Relaxed structures from a DFT study of N on C's site next to Si on C's site in C (Fd-3m)

They can include metastable forms, forms that only their symmetry keeps from distorting, and reference structures, such as a clean host or a free molecule. Many lattices were held, and may come from another functional. Learned potentials proposed many of the starting structures, and made any amorphous part.

A supercell with the defect (94 C, 1 N and 1 Si atoms, net moment 1 μB), relaxed in r2SCAN:
96
Lattice="-7.1196 3.5598 3.5598 -7.1196 -5.3397 1.7799 0 1.7799 8.8994" pbc="T T T"
C -2.234 -0.443 1.335
C -4.005 -2.213 1.351
C -6.683 -4.9 2.217
C -4.899 -3.115 2.232
C -3.126 -1.329 2.232
C -4.898 0.434 2.234
C -1.351 0.441 2.219
C -7.584 -4.005 3.094
C -5.78 -2.235 3.125
C -7.553 -0.442 3.122
C -4.005 -0.439 3.114
C -5.783 1.331 3.111
C -2.224 1.338 3.11
C -10.236 -3.107 4.007
C -6.687 -3.143 3.995
C -8.428 -1.338 4.031
C -4.894 -1.312 3.998
C -6.676 0.45 4.007
C -3.114 0.447 3.998
C -8.462 2.231 4.011
C -4.898 2.211 3.989
C -11.123 -2.223 4.895
C -7.541 -2.23 4.907
C -3.992 -2.137 4.9
C -9.34 -0.441 4.907
C -5.781 -0.43 4.892
C -2.208 -0.425 4.894
C -7.571 1.334 4.896
C -3.999 1.327 4.878
C -5.787 3.086 4.865
C -8.448 -3.114 5.781
C -10.237 -1.334 5.789
C -6.675 -1.307 5.787
C -3.087 -1.288 5.79
C -8.465 0.45 5.792
C -4.893 0.454 5.783
C -1.321 0.456 5.781
C -6.686 2.214 5.779
C -3.116 2.202 5.758
C -7.551 -4 6.662
C -9.338 -2.228 6.665
C -5.772 -2.131 6.688
C -11.138 -0.45 6.681
C -7.56 -0.434 6.666
C -3.992 -0.417 6.683
C -9.363 1.334 6.682
C -5.787 1.334 6.672
C -2.214 1.336 6.666
C -7.595 3.087 6.671
C -6.659 -3.108 7.55
C -12.037 -1.374 7.536
C -8.437 -1.33 7.541
C -6.704 3.969 7.547
C -4.888 -1.286 7.596
C -10.256 0.443 7.575
C -6.679 0.449 7.567
C -3.108 0.458 7.569
C -8.475 2.213 7.565
C -4.901 2.215 7.561
C -13.048 -0.622 8.309
C -11.12 -2.267 8.409
C -7.55 -2.219 8.443
C -9.321 -0.457 8.422
C -5.781 -0.423 8.471
C -7.578 1.324 8.456
C -4.005 1.339 8.455
C -5.825 3.075 8.459
C -10.162 -1.427 9.225
C -8.438 -3.126 9.338
C -6.672 -1.331 9.345
C -8.455 0.441 9.346
C -6.698 2.202 9.345
C -3.123 2.226 9.339
C -4.898 0.455 9.357
N -11.982 0.738 9.379
C -9.329 -2.243 10.212
C -5.785 -2.224 10.236
Si -11.147 -0.411 10.209
C -7.563 -0.447 10.235
C -5.786 1.33 10.241
C -9.308 1.373 10.25
C -7.556 3.124 10.238
C -4.017 3.1 10.249
C -8.463 -1.334 11.114
C -6.675 0.439 11.133
C -8.434 2.248 11.13
C -6.689 4.01 11.141
C -12.129 -1.42 11.202
C -10.133 0.547 11.23
C -12.93 -0.448 12.041
C -9.309 -0.428 12.046
C -9.339 3.126 12.022
C -7.567 4.889 12.017
C -11.107 1.376 12.053
C -12.013 0.451 12.913
C -10.234 2.25 12.933

A supercell with the defect (94 C, 1 N and 1 Si atoms, net moment 1 μB), relaxed in HSE06:
96
Lattice="-7.1196 3.5598 3.5598 -7.1196 -5.3397 1.7799 0 1.7799 8.8994" pbc="T T T"
C -2.234 -0.443 1.335
C -4.005 -2.213 1.351
C -6.682 -4.9 2.217
C -4.899 -3.115 2.232
C -3.126 -1.329 2.232
C -4.897 0.434 2.234
C -1.35 0.442 2.219
C -7.584 -4.006 3.094
C -5.78 -2.235 3.125
C -7.553 -0.442 3.122
C -4.005 -0.439 3.114
C -5.784 1.331 3.111
C -2.224 1.338 3.11
C -10.236 -3.107 4.007
C -6.687 -3.142 3.994
C -8.428 -1.337 4.031
C -4.894 -1.312 3.997
C -3.113 0.447 3.998
C -6.676 0.45 4.007
C -8.462 2.231 4.011
C -4.898 2.211 3.989
C -11.123 -2.223 4.895
C -7.541 -2.23 4.907
C -3.993 -2.137 4.9
C -9.34 -0.441 4.907
C -5.781 -0.43 4.892
C -2.208 -0.425 4.893
C -7.572 1.334 4.896
C -4 1.326 4.878
C -5.788 3.086 4.865
C -8.448 -3.114 5.781
C -10.237 -1.334 5.789
C -6.675 -1.306 5.786
C -3.086 -1.287 5.79
C -8.464 0.45 5.792
C -4.893 0.454 5.783
C -1.32 0.456 5.781
C -6.686 2.214 5.779
C -3.115 2.201 5.757
C -7.551 -4.001 6.662
C -9.338 -2.228 6.665
C -5.772 -2.13 6.687
C -11.138 -0.45 6.681
C -7.56 -0.433 6.666
C -3.992 -0.417 6.683
C -9.364 1.334 6.682
C -5.788 1.334 6.672
C -2.215 1.336 6.667
C -7.595 3.087 6.671
C -6.658 -3.107 7.549
C -12.035 -1.376 7.535
C -8.436 -1.33 7.541
C -6.705 3.967 7.548
C -4.888 -1.286 7.597
C -10.256 0.443 7.576
C -6.679 0.449 7.567
C -3.108 0.458 7.569
C -8.475 2.212 7.566
C -4.901 2.215 7.561
C -13.048 -0.624 8.31
C -11.12 -2.268 8.408
C -7.55 -2.219 8.443
C -9.32 -0.457 8.421
C -5.781 -0.423 8.471
C -7.578 1.324 8.456
C -4.005 1.338 8.456
C -5.826 3.074 8.459
C -10.16 -1.429 9.222
C -8.438 -3.126 9.338
C -6.672 -1.331 9.345
C -8.456 0.44 9.346
C -6.699 2.201 9.345
C -3.123 2.226 9.339
C -4.897 0.455 9.357
N -11.983 0.743 9.378
C -9.329 -2.244 10.212
C -5.785 -2.224 10.236
Si -11.149 -0.41 10.208
C -7.564 -0.447 10.235
C -5.787 1.33 10.241
C -9.308 1.373 10.25
C -7.556 3.124 10.238
C -4.017 3.099 10.249
C -8.463 -1.334 11.114
C -6.674 0.439 11.133
C -8.433 2.248 11.13
C -6.689 4.01 11.141
C -12.132 -1.423 11.205
C -10.131 0.549 11.232
C -12.93 -0.448 12.042
C -9.309 -0.428 12.047
C -9.34 3.126 12.022
C -7.568 4.889 12.017
C -11.107 1.377 12.054
C -12.013 0.451 12.912
C -10.234 2.25 12.933

A supercell with the defect (94 C, 1 N and 1 Si atoms, net moment 1 μB), relaxed in PBEsol:
96
Lattice="-7.1196 3.5598 3.5598 -7.1196 -5.3397 1.7799 0 1.7799 8.8994" pbc="T T T"
C -2.234 -0.443 1.335
C -4.005 -2.213 1.351
C -6.682 -4.9 2.218
C -4.899 -3.115 2.232
C -3.126 -1.329 2.232
C -4.898 0.434 2.235
C -1.349 0.442 2.22
C -7.582 -4.006 3.096
C -5.78 -2.234 3.124
C -7.554 -0.442 3.122
C -4.005 -0.439 3.113
C -5.784 1.331 3.111
C -2.223 1.338 3.11
C -10.236 -3.108 4.007
C -6.685 -3.142 3.996
C -8.428 -1.337 4.032
C -4.895 -1.311 3.995
C -3.113 0.447 3.998
C -6.676 0.45 4.007
C -8.462 2.231 4.012
C -4.898 2.211 3.989
C -11.123 -2.223 4.894
C -7.541 -2.229 4.908
C -3.993 -2.137 4.897
C -9.34 -0.441 4.907
C -5.781 -0.429 4.892
C -2.208 -0.426 4.893
C -7.572 1.335 4.896
C -3.999 1.326 4.877
C -5.787 3.087 4.867
C -8.448 -3.114 5.781
C -10.237 -1.334 5.789
C -6.677 -1.305 5.786
C -3.087 -1.289 5.79
C -8.465 0.451 5.792
C -4.893 0.454 5.783
C -1.32 0.455 5.781
C -6.686 2.215 5.78
C -3.115 2.2 5.757
C -7.551 -4.001 6.663
C -9.337 -2.228 6.664
C -5.774 -2.131 6.687
C -11.137 -0.45 6.681
C -7.56 -0.432 6.666
C -3.992 -0.418 6.683
C -9.364 1.334 6.682
C -5.787 1.334 6.672
C -2.214 1.335 6.666
C -7.594 3.088 6.671
C -6.659 -3.108 7.549
C -12.034 -1.373 7.538
C -8.436 -1.33 7.54
C -6.703 3.97 7.549
C -4.888 -1.287 7.596
C -10.256 0.442 7.575
C -6.679 0.45 7.567
C -3.108 0.458 7.569
C -8.475 2.213 7.566
C -4.901 2.215 7.561
C -13.04 -0.616 8.318
C -11.12 -2.269 8.408
C -7.55 -2.219 8.442
C -9.32 -0.457 8.42
C -5.781 -0.423 8.471
C -7.579 1.323 8.456
C -4.005 1.339 8.456
C -5.826 3.073 8.459
C -10.157 -1.433 9.22
C -8.437 -3.127 9.338
C -6.672 -1.331 9.345
C -8.457 0.44 9.346
C -6.7 2.2 9.346
C -3.122 2.226 9.339
C -4.897 0.455 9.357
N -11.992 0.741 9.369
C -9.328 -2.244 10.213
C -5.785 -2.224 10.236
Si -11.149 -0.415 10.208
C -7.564 -0.447 10.235
C -5.787 1.33 10.241
C -9.308 1.373 10.249
C -7.556 3.124 10.238
C -4.016 3.099 10.249
C -8.463 -1.334 11.114
C -6.675 0.439 11.133
C -8.434 2.249 11.13
C -6.689 4.01 11.142
C -12.135 -1.426 11.208
C -10.131 0.551 11.232
C -12.931 -0.447 12.042
C -9.309 -0.429 12.046
C -9.34 3.126 12.022
C -7.567 4.889 12.018
C -11.108 1.377 12.053
C -12.014 0.451 12.912
C -10.234 2.251 12.934

A supercell with the defect (94 C, 1 N and 1 Si atoms, net moment 1 μB), relaxed in RPBE:
96
Lattice="-7.1196 3.5598 3.5598 -7.1196 -5.3397 1.7799 0 1.7799 8.8994" pbc="T T T"
C -2.234 -0.443 1.335
C -4.005 -2.213 1.351
C -6.682 -4.9 2.218
C -4.899 -3.115 2.232
C -3.126 -1.329 2.232
C -4.898 0.434 2.234
C -1.349 0.442 2.22
C -7.582 -4.005 3.096
C -5.781 -2.234 3.124
C -7.554 -0.442 3.122
C -4.005 -0.439 3.113
C -5.784 1.331 3.111
C -2.223 1.338 3.11
C -10.236 -3.108 4.007
C -6.686 -3.142 3.996
C -8.428 -1.337 4.031
C -4.895 -1.311 3.996
C -3.113 0.447 3.998
C -6.676 0.45 4.007
C -8.462 2.231 4.012
C -4.898 2.211 3.989
C -11.123 -2.223 4.894
C -7.541 -2.229 4.907
C -3.992 -2.137 4.897
C -9.34 -0.441 4.907
C -5.781 -0.43 4.892
C -2.208 -0.426 4.893
C -7.572 1.335 4.896
C -3.999 1.326 4.878
C -5.787 3.087 4.867
C -8.448 -3.114 5.781
C -10.237 -1.334 5.789
C -6.677 -1.306 5.786
C -3.087 -1.289 5.79
C -8.465 0.451 5.792
C -4.893 0.454 5.783
C -1.32 0.455 5.781
C -6.686 2.215 5.78
C -3.115 2.201 5.757
C -7.551 -4.001 6.663
C -9.338 -2.228 6.664
C -5.775 -2.131 6.688
C -11.137 -0.45 6.681
C -7.56 -0.433 6.666
C -3.992 -0.418 6.683
C -9.363 1.334 6.682
C -5.787 1.334 6.672
C -2.214 1.335 6.666
C -7.594 3.088 6.671
C -6.659 -3.108 7.55
C -12.035 -1.373 7.538
C -8.436 -1.33 7.54
C -6.703 3.97 7.548
C -4.888 -1.287 7.596
C -10.256 0.443 7.575
C -6.679 0.45 7.567
C -3.108 0.458 7.569
C -8.474 2.213 7.566
C -4.901 2.215 7.561
C -13.042 -0.618 8.315
C -11.12 -2.268 8.408
C -7.55 -2.219 8.443
C -9.32 -0.456 8.421
C -5.781 -0.423 8.471
C -7.579 1.324 8.456
C -4.005 1.339 8.456
C -5.825 3.074 8.459
C -10.159 -1.431 9.222
C -8.437 -3.126 9.338
C -6.672 -1.331 9.345
C -8.457 0.44 9.346
C -6.699 2.201 9.346
C -3.122 2.226 9.339
C -4.897 0.455 9.357
N -11.99 0.736 9.37
C -9.328 -2.244 10.213
C -5.785 -2.223 10.236
Si -11.148 -0.415 10.208
C -7.564 -0.447 10.235
C -5.787 1.33 10.241
C -9.308 1.373 10.249
C -7.556 3.124 10.238
C -4.016 3.099 10.249
C -8.463 -1.334 11.114
C -6.675 0.439 11.133
C -8.434 2.249 11.13
C -6.689 4.01 11.142
C -12.133 -1.424 11.206
C -10.132 0.549 11.231
C -12.93 -0.447 12.042
C -9.309 -0.429 12.046
C -9.34 3.126 12.022
C -7.567 4.889 12.018
C -11.108 1.376 12.053
C -12.014 0.451 12.912
C -10.234 2.25 12.933
